{"formula": "Rb2AgIn7", "sg": "P-4m2", "xc": "DFT (r2SCAN)", "formation energy [eV/atom]": -0.18}
{"formula": "MoRu4Ga3", "sg": "I4/mmm", "xc": "DFT (r2SCAN)", "formation energy [eV/atom]": -0.34}